Computed values

When Pnnm OsAs2(101) covered by F-43m NbRuSb(100) is calculated with r²SCAN+rVV10 with HSE06 band edges, the valence offset (film less substrate) is -0.24 eV and the conduction offset (film less substrate) is -0.50 eV.
We ran HSE06 + SOC on the In0.3125Ga0.6875As0.1875P0.8125–In0.125Al0.0625Ga0.8125As0.3125P0.6875 heterointerface, pseudomorphic on GaAs(001) and found that its electron barrier from the first layer into the second is 0.104 eV, its hole barrier from the first layer into the second is -0.077 eV, its theoretical first layer's gap is 1.790 eV and its theoretical second layer's gap is 1.817 eV.
We ran r2SCAN on Pd2B on β-Ga2O3(010) and found that its interface energy is 1.27 J/m².
We ran HSE06 with r²SCAN's spin-orbit shift on phosphorene on Mo0.5W0.5Se2 and found that its theoretical lower sheet's gap is 1.759 eV and its theoretical upper sheet's gap is 1.554 eV.
We ran r2SCAN on AuAl2 on 3C-SiC(110) and found that its interface energy is 1.91 J/m².
We ran r²SCAN+rVV10 on Pbca HfO2(001) on I-43d Bi4Si3O12(100) and found that its work of separation is 1.24 J/m², its shortest distance across is 2.04 Å and its interface dipole is 0.75 eV.
We ran r²SCAN+rVV10 on Ru(0001) on SnO2(100) (remark: the interface didn't stay intact; this method failed a lab check: a work of adhesion's change between two substrates) and found that its work of separation is 2.13 J/m², its work of adhesion (at most twice the metal's surface energy) is 2.13 J/m² and its contact angle is 110 degrees.
We ran r²SCAN+rVV10 with HSE06 band edges on C2/m BaBiO3(010) covered by R-3m KNdS2(10-14) (remark: 4f levels left out) and found that its valence offset (film less substrate) is -0.13 eV and its conduction offset (film less substrate) is 2.36 eV.
In experiments on Pd on GaN, the Schottky barrier for electrons is 0.9 eV (film, Si-doped, MBE, ex situ contact, ideality factor 1.9) and the Schottky barrier for holes is 1.5 eV (p-type, chemically cleaned, air-exposed, SXPS). We ran r²SCAN with HSE06 band edges on Pd on GaN(000-1) (remark: this method failed its lab check) and found that its electron barrier is 1.45 eV and its hole barrier is 1.70 eV.
When F-43m AlSb(110) covered by I-42d CuGaTe2(110) is calculated with HSE06 (remark: this method missed its lab check), the conduction offset (film less substrate) is -0.31 eV.
We ran r2SCAN on TiB on GaSb(001) and found that its interface energy is 1.43 J/m².
When K(110) on Mg-terminated KMgF3(001) is calculated with r²SCAN+rVV10 (remark: this method failed a lab check: a work of adhesion's change between two substrates), the work of separation is 0.30 J/m², the work of adhesion (at most twice the metal's surface energy) is 0.26 J/m² and the contact angle is 0 degrees.
We ran r²SCAN+rVV10 on R-3m KLuS2(10-14) on R-3c TeO3(01-12) and found that its work of separation is 1.65 J/m², its shortest distance across is 1.69 Å and its interface dipole is -4.08 eV.
We ran r²SCAN+rVV10 with HSE06 band edges on the 2D heterostructure GeI2/SnS and found that its electron barrier from the lower sheet into the upper is -0.651 eV.
When P6422 TaSi2(0001) on Pa-3 RuS2(100) is calculated with r²SCAN+rVV10, the shortest distance across is 2.22 Å and the interface dipole is -0.24 eV.
We ran r²SCAN with HSE06 band edges on Ru on H-terminated diamond(001) (remark: this method failed its lab check) and found that its electron barrier is 4.91 eV and its hole barrier is 0.39 eV.